Simulation summary

GGA-PBEsol run on Cu2ScInW4O16 [#5] finished: bulk modulus B = 136 GPa
GGA-PBEsol run on KLiCdS2 [#156] finished: V/N = 22.7 Å^3/atom
r2SCAN meta-GGA run on PbGe4SeTe4 [#139] finished: electron band mass = 0.06 m_e
HSE06 hybrid DFT run on Mg3Ru [#194] finished: calculated E_gap = 0.00 eV
r2SCAN meta-GGA run on ZrTa3Ga2 [#42] finished: λep = 0.467, 300 K electron mean free path = 4.368 nm
PET-OMAD-S (machine-learned potential) run on half-Heusler LuPtBi [F-43m] finished: GH = 44.18 GPa, VRH Young's modulus = 115.6 GPa, stiffness matrix element C11 = 160.9 GPa, stiffness matrix element C12 = 70.27 GPa, stiffness matrix element C44 = 43.44 GPa, ν (Hill average) = 0.308
HSE06 hybrid DFT run on AlCd [P-3m1], 4 + 4 superlattice (remark: doubtful: differences from other cells or methods may come from unequal k-meshes, smearings or other settings) finished: DOS near EF (about ±0.4 eV) = 0.337 states/eV per atom
GFN1-xTB (tight binding) run on Ge5Si3 [#160], ε_[11-20] = +2.4%, uniaxial finished: V/N = 23.7 Å^3/atom
PET-OMat-S (machine-learned potential) run on Mg5S2SeTe2 [Cm] finished: V/N = 27.9 Å^3/atom
MS2 run on YCu4Al [F-43m] finished: DOS near EF (about ±0.2 eV) = 0.129 states/eV per atom
MACE-MPA-0 (machine-learned potential) run on ZrRhNiCu [#47] finished: GH = 80.60 GPa, VRH Young's modulus = 210.7 GPa, ν (Hill average) = 0.307, longitudinal acoustic velocity (polycrystalline average) = 5.647 km/s, polycrystalline transverse sound velocity = 2.981 km/s, elastic-constant Debye temperature TD = 407.1 K
r2SCAN meta-GGA run on YPb2 [#63], (100) in-plane biaxial strain of +1.5%, no out-of-plane cell relaxation finished: DOS near EF (about ±0.2 eV) = 0.449 states/eV per atom
GGA-PBEsol run on Ga4P2AsSb [#115] finished: bulk modulus B = 71 GPa
GGA-PBEsol run on Pt5Pd [Cmmm] finished: bulk modulus B = 275 GPa
GGA-PBEsol run on WNi2Pd2 [#8] finished: DOS near EF (about ±0.4 eV) = 0.887 states/eV per atom, GH = 92.85 GPa, VRH Young's modulus = 247.8 GPa, maximum phonon frequency at Γ (simulation cell) = 244.9 cm^-1, WPd4–WNi4 mixing energy (I4/m endmembers as reference) = 51.49 meV per atom, ν (Hill average) = 0.334
r2SCAN meta-GGA run on K2Li2SeTe [#99], ε_[110] = -2.4%, uniaxial finished: average transverse strain = 0.550 %